Computed values

DFT-LDA predicts that the rutile IrO2(100) surface (4.5 Å slab) has a density of states within about 0.2 eV of the Fermi level of 0.914 states/eV per atom.
r²SCAN gives the (10-10) surface of Ti2HfCN2 [P-3m1] (5.4 Å film) a density of states within about 0.2 eV of the Fermi level of 0.464 states/eV per atom.
PBE0 gives a neutral O monovacancy (4-fold site) in ferroelectric orthorhombic HfO2 (24-atom simulation cell) (remark: doubtful) a calculated widest gap near the Fermi level of 3.075 eV. In the lab, undoped HfO2 (phase not stated) shows a band gap of 5.68 eV.
HSE06@PBE predicts that a neutral N monovacancy (next to 1 B) in AlBN2 [R3m, #160] (28-atom simulation cell) has a calculated widest gap near the Fermi level of 2.138 eV, a calculated gap between filled and empty levels of 1.332 eV, a net spin moment of the cell of 1 μB and a largest spin moment on one atom of 0.087 μB.